DFT results

gas-phase dissociative ionization e⁻ + Si(iPr)F2 → SiF2⁺ + iPr + 2 e⁻ by r²SCAN-D4//ωB97X-D3(BJ) (remark: not checked against measurements) -> thermochemical threshold energy at 0 K 12.01 eV
AuCl2⁻ + Cl dissociation channel of electron attachment to an isolated AuCl3 molecule by ωB97M-V//ωB97X-D3(BJ) (remark: not checked against measurements) -> thermochemical threshold energy at 0 K -3.25 eV
gas-phase ion-pair process e⁻ + PCl2(SH) → PCl2⁺ + SH⁻ + e⁻ by CCSD(T)//ωB97X-D3(BJ) (remark: not checked against measurements) -> thermochemical threshold energy at 0 K 8.95 eV
the gas-phase ion-pair formation e⁻ + HNEt2 → NEt2⁺ (rearranged) + H⁻ + e⁻, parent molecule: diethylamine by r²SCAN-D4//ωB97X-D3(BJ) (remark: not checked against measurements) -> thermochemical threshold energy at 0 K 8.28 eV
gas-phase reaction e + AlF2Cl → AlFCl + F⁺ + 2e by r²SCAN-D4//ωB97X-D3(BJ) (remark: not checked against measurements) -> thermochemical threshold energy at 0 K 24.00 eV
loss of O⁻ from NbOF2 on gas-phase electron attachment to leave neutral NbF2 by B2GP-PLYP-D3(BJ)//ωB97X-D3(BJ) (remark: not checked against measurements) -> thermochemical threshold energy at 0 K 6.01 eV
reaction IrH(PF3)4(g) + e⁻ → IrH(PF3)3⁺(g) + PF3(g) + 2e⁻ by ωB97M-V//ωB97X-D3(BJ) (remark: not checked against measurements) -> thermochemical threshold energy at 0 K 10.11 eV
dissociative ionization of gas-phase HOF by electron impact to give OF⁺ + H + 2e⁻ by CCSD(T)//ωB97X-D3(BJ) (remark: not checked against measurements) -> thermochemical threshold energy at 0 K 16.91 eV
F atom loss on electron ionization of gaseous CH2FCHF2 leaving a rearranged CHF2CH2⁺ cation and 2 free electrons, parent molecule: 1,1,2-trifluoroethane by r²SCAN-D4//ωB97X-D3(BJ) -> thermochemical threshold energy at 0 K 12.14 eV
gas-phase dissociative electron attachment e⁻ + Mo(C4H6)(CO)3 → Mo(CO)3⁻ + 1,3-C4H6, ligand: butadiene by ωB97M-V//ωB97X-D3(BJ) (remark: not checked against measurements) -> thermochemical threshold energy at 0 K 1.26 eV
reaction Nb(SH)(g) + e⁻ → Nb(g) + SH⁺(g) + 2e⁻ by PBE0-D3(BJ)//ωB97X-D3(BJ) (remark: not checked against measurements) -> thermochemical threshold energy at 0 K 13.90 eV
the gas-phase ion-pair formation e⁻ + Ni(CO)(CNMe) → Ni(CO)⁺ + CNMe⁻ (as loosely held pieces) + e⁻, CNMe: methyl isocyanide by CCSD(T)//ωB97X-D3(BJ) (remark: not checked against measurements; some of this molecule's thresholds have a large triples correction) -> thermochemical threshold energy at 0 K 10.11 eV